Calculated properties

Within r2SCAN meta-GGA, Se [C2/m, no. 12] (at 3 GPa) is found to have a largest Se–ligand distance in the first coordination shell of 3.050 Å and a relative volume change of -4.743 %. Within rev-vdW-DF2, W₃MoSe₈ [Pmm2, no. 25] is found to have a largest Se–ligand distance in the first coordination shell of 2.546 Å. Bi₃SbSe₃Te₃ [Cm, no. 8] (+3% biaxial strain in the (001) plane) was studied in r2SCAN meta-GGA, where its largest Se–ligand distance in the first coordination shell equals 3.197 Å and its ε_⊥ (normal to the (001) plane) equals -1.933 %. Mo₄S₇Se [Pm, no. 6] (-3% biaxial strain in the (001) plane) was studied in PBE+D3(BJ), where its largest Se–ligand distance in the first coordination shell equals 2.507 Å and its ε_⊥ (normal to the (001) plane) equals 1.108 %.